DFT results

According to PBEsol, VW (Fd-3m, No. 227) (-0.75% biaxial strain in the (111) plane) (remark: without LO-TO splitting) has a highest phonon wavenumber at q = 0 (without LO–TO splitting) of 297 cm^-1.
According to r2SCAN, GaAl3N3As (Cm) (at 2 GPa) (remark: without LO-TO splitting) has a highest phonon wavenumber at q = 0 (without LO–TO splitting) of 658 cm^-1.
According to PBEsol, ZrSn2 (I4/mcm, No. 140) (on the lattice of NbSn2) (remark: without LO-TO splitting) has a highest phonon wavenumber at q = 0 (without LO–TO splitting) of 259 cm^-1.
According to SevenNet-0 (machine-learned potential), W2Al (P-3m1) (remark: without LO-TO splitting) has a highest phonon wavenumber at q = 0 (without LO–TO splitting) of 304 cm^-1.
At the PET-OMAD-S (machine-learned potential) level, NaSr2LaSe4 (P2/m, No. 10) (remark: without LO-TO splitting) shows a highest phonon wavenumber at q = 0 (without LO–TO splitting) of 164 cm^-1.
According to PBEsol, VTaNbC3 (P-3m1, No. 164) (remark: without LO-TO splitting) has a highest phonon wavenumber at q = 0 (without LO–TO splitting) of 692 cm^-1.
According to PBEsol, CrFe4Cu (F-43m, No. 216) (remark: doubtful; without LO-TO splitting) has a highest phonon wavenumber at q = 0 (without LO–TO splitting) of 394 cm^-1.
According to SevenNet-0 (machine-learned potential), KLaO2 (P63/mmc, No. 194) (remark: without LO-TO splitting) has a highest phonon wavenumber at q = 0 (without LO–TO splitting) of 394 cm^-1.
At the PBEsol level, AuB4 (R-3m) (remark: without LO-TO splitting) shows a highest phonon wavenumber at q = 0 (without LO–TO splitting) of 914 cm^-1.
According to r2SCAN+D3(BJ)-ATM, scheelite-type lanthanum orthoarsenate (at 1.5 GPa) (remark: without LO-TO splitting) has a highest phonon wavenumber at q = 0 (without LO–TO splitting) of 841 cm^-1.
At the r2SCAN level, HfZr2GeO8 (C2/m, No. 12) (remark: without LO-TO splitting) shows a highest phonon wavenumber at q = 0 (without LO–TO splitting) of 802 cm^-1.
According to r2SCAN+D3(BJ), VN2S6 (R3, No. 146) (+0.75% biaxial strain in the (0001) plane) (remark: without LO-TO splitting) has a highest phonon wavenumber at q = 0 (without LO–TO splitting) of 762 cm^-1.